Computed values

tetragonal Ba2YO3F in P4/nmm, (100) surface plane, 6.5 Å film by HSE12s → theoretical smallest direct gap 3.485 eV
tetragonal BaSrLa2Co4O10 in I4/mmm by BEEF-vdW → density of states within about 0.4 eV of the Fermi level 0.799 states/eV per atom, spin polarisation near the Fermi level -61.77 %, largest spin moment on one atom 2.136 μB
wurtzite MgTe, W(Mg), 1 in 36 by GGA-PBEsol (remark: doubtful) → theoretical widest gap near the Fermi level 0.952 eV [expt.: undoped MgTe (β, wurtzite, P63mc): band gap = 3.49 eV (direct)]
CaMnIn4Se8 in R3m, As substituting for Se (next to 4 In), 1 in 16 by LDA → density of states within about 0.4 eV of the Fermi level 0.187 states/eV per atom, spin polarisation near the Fermi level 76.16 %, net spin moment of the cell 8.893 μB, largest spin moment on one atom 4.427 μB